Calculated properties

When the reaction Ru(C2H5)Cp(CO)2* → RuCp(CO)2* + C2H5* on Ru(0001) precovered with 3.1 C2H5 per nm² (1.59 nm² cell) is calculated with rev-vdW-DF2 (remark: this method missed its lab check on clean surfaces' barriers; the barrier may be too high, as the path starts above the reactants' lowest state), the activation barrier from the adsorbed reactant is 0.89 eV, the energy of the transition state relative to the gas-phase reactant is -1.84 eV and the energy of the transition state less that on the clean surface, both relative to the gas is 0.53 eV.